Calculated properties

r²SCAN on HSE06 geometries run on InGaZnO4 [P2/m], Sn on Ga's site next to interstitial F, Ga and Zn ordered in rows, charge +1, spin 1/2, about Cs symmetry, nucleus: Ga with 5 O at 1.90 to 2.01 Å, 2.01 Å from the atom with the most spin (remark: the isotropic part lacks core polarization; in a test radical the isotropic part was over 25% off the all-electron value) finished: ⁶⁹Ga isotropic hyperfine coupling = -102 MHz, Ga-69 dipolar hyperfine constant A_dip (A∥ = A_iso + 2A_dip) = -2.22 MHz
HSE06 run on wurtzite GaN [P63mc], Ge on Ga's site next to a vacancy of Ga, charge +1, spin 3/2, about C1 symmetry, nucleus: Ga with 4 N at 1.92 to 1.97 Å, 5.18 Å from the atom with the most spin (remark: the ground state is unsure; the isotropic part lacks core polarization) finished: ⁶⁹Ga isotropic hyperfine coupling = -37.2 MHz, Ga-69 dipolar hyperfine constant A_dip (A∥ = A_iso + 2A_dip) = -0.38 MHz
DD-PBE0 on HSE06 geometries run on monoclinic Ga2O3, Ga vacancy, charge -2, spin 1/2, on the Ga site with 4 O at a mean 1.84 Å, about Cs symmetry, nucleus: Ga with 6 O at 1.91 to 2.11 Å, 1.98 Å from the atom with the most spin, mean of 2 alike (remark: the state is in doubt; the isotropic part lacks core polarization) finished: ⁶⁹Ga isotropic hyperfine coupling = -83.3 MHz, Ga-69 dipolar hyperfine constant A_dip (A∥ = A_iso + 2A_dip) = -0.71 MHz
r²SCAN on HSE06 geometries run on zinc-blende AsGa [F-43m], arsenic–gallium divacancy, charge +1, spin 1/2, about Cs symmetry, nucleus: Ga with 4 As at 2.45 to 2.47 Å, 2.45 Å from the atom with the most spin (remark: sensitive to the k-mesh; the isotropic part lacks core polarization; in a test radical the isotropic part was over 25% off the all-electron value) finished: ⁶⁹Ga isotropic hyperfine coupling = -37.6 MHz, Ga-69 dipolar hyperfine constant A_dip (A∥ = A_iso + 2A_dip) = 2.45 MHz